Simulation summary

Task: estimate the ωB97X-D3(BJ) result for the product complex of the gas-phase ligand exchange WOF4 + GeH4 → WH(O)F3 + GeH3F (singlet).
Answer: entropy at 298 K and 1 bar relative to the separated reactants -116.1 J/(mol K) and total Hirshfeld charge on the first reactant's atoms -0.24 e

Q: What does ωB97X-D3(BJ) give for the pre-reaction complex of the gas-phase protolysis SiHCl<sub>2</sub>OH + H<sub>2</sub>O → SiCl<sub>2</sub>(OH)<sub>2</sub> + H<sub>2</sub> (singlet spin state)?
A: The entropy at 298 K and 1 bar relative to the separated reactants is -125.3 J/(mol K) and the total Hirshfeld charge on the first reactant's atoms is -0.10 e.

Q: What does ωB97X-D3(BJ) give for the gas-phase product complex of the ligand metathesis Cu(acac)2 + BCl<sub>3</sub> → Cu(acac)Cl + BCl<sub>2</sub>OC(CH<sub>3</sub>)(CHC(CH<sub>3</sub>)(O)) (doublet; acac: acetylacetonate)?
A: The entropy at 298 K and 1 bar relative to the separated reactants is -168.3 J/(mol K), the Cu-Cl distance (additional bond between the two reactants) is 2.48 Å, the Cu-Cl Mayer bond order (additional bond between the two reactants) is 0.37, the total Hirshfeld charge on the first reactant's atoms is 0.55 e and the net spin population on the first reactant's atoms is 0.88.